Computed values

We ran r2SCAN+rVV10 on monoclinic ZrMnP2S [P2_1/m] and found that its energy of formation is -0.94 eV/atom.
We ran G0W0 from r2SCAN on trirutile-type Li2TiF6 and found that its least direct gap by G0W0 from r2SCAN is 9.03 eV and its excess of the least direct gap over the band gap by G0W0 from r2SCAN is 0.00 eV.